Computed values

BaAgRu2O8 (C2/m) by hybrid DFT (HSE06) => theoretical gap of one spin 2.21 eV
Mg2CrTiN4 (P2/m) by DFT (r2SCAN) => plasma frequency 1.64 eV, rms Fermi velocity 2.68 ×10⁵ m/s, resistivity times mean free path 51.6 ×10⁻¹⁶ Ω m², lowest plasma frequency 0.74 eV, highest plasma frequency 2.12 eV, resistivity times mean free path along best axis 31.2 ×10⁻¹⁶ Ω m²
Zn₆Cu₂Mn (No. 12) by DFT (r2SCAN) => shear modulus 34.9 GPa, Young's modulus 94.6 GPa, Poisson ratio 0.35, density 7.93 g/cm³, hydrostatic bulk modulus 108 GPa, universal anisotropy index 2.0
Mg₂LaSi₂ (No. 123) by DFT (r2SCAN) => formation energy -0.53 eV/atom
C12H10Cl2HgN4 (P-1) by r2SCAN+rVV10 => formation energy -0.05 eV/atom
Al₃Cu₂La₃ (No. 63) by DFT (r2SCAN) => interband ε2 (0.5 eV) 64, interband ε2 (0.75 eV) 47, interband ε2 (1 eV) 42, interband ε2 (1.25 eV) 35, interband ε2 (1.5 eV) 28, interband ε2 (2 eV) 23
AuCu₄Ca₂Ge₃ (No. 115) by DFT (r2SCAN) => electrons per atom (filled shells, Ge 4p) 3.6, band centre from the Fermi level (filled shells, Ge 4p) -2.92 eV
Co₃FeY₂Si₄ (No. 115) by DFT (r2SCAN) => mean Bader basin volume (Y) 14.1 Å³, mean Bader basin volume (Fe) 13.6 Å³, mean Bader basin volume (Co) 14.0 Å³, mean Bader basin volume (Si) 15.3 Å³
VGaO₂ (No. 12) by r2SCAN+U (remark: metallic, and in good metals electrons carry most of the heat) => bulk over shear modulus 1.75, longitudinal sound speed 6.60 km/s, transverse sound speed 3.76 km/s, mean sound speed 4.18 km/s, Debye temperature 552 K, minimum lattice thermal conductivity 1.5 W/(m K)
TiNbTe4 (P2/m) by r2SCAN+rVV10 => states at the Fermi level 0.59 per eV per atom
Ga₅Mn₆ (No. 12) by DFT (r2SCAN) => electrons per atom (filled shells, Mn 3d) 5.7, band centre from the Fermi level (filled shells, Mn 3d) -2.81 eV, electrons per atom (filled shells, Ga 4s) 1.3, band centre from the Fermi level (filled shells, Ga 4s) -6.63 eV, electrons per atom (filled shells, Ga 4p) 2.5, band centre from the Fermi level (filled shells, Ga 4p) -3.45 eV
Ni2AgGa2 (P4/mbm) by DFT (r2SCAN) => electrons per atom (filled shells, Ni 3d) 8.9, band centre from the Fermi level (filled shells, Ni 3d) -2.01 eV, electrons per atom (filled shells, Ag 4d) 9.8, band centre from the Fermi level (filled shells, Ag 4d) -5.25 eV, electrons per atom (filled shells, Ga 4s) 1.2, band centre from the Fermi level (filled shells, Ga 4s) -7.36 eV